At the HSE06@PBE level, a Ta(Nb) center in a sheet of NbReS4 (25% Ta-doped) shows an electron affinity (EA) of 4.11 eV.

At the PET-MAD-S 1.6 (machine-learned potential) level, Ga3PAsSb (space group Cm) shows a G_Hill of 39.20 GPa, an E_VRH of 97.10 GPa, a VRH Poisson's ratio of 0.238, an empirically predicted hardness HV of 5.920 GPa, a longitudinal sound speed in the polycrystalline material of 4.733 km s⁻¹ and an aggregate shear-wave velocity VS of 2.774 km s⁻¹.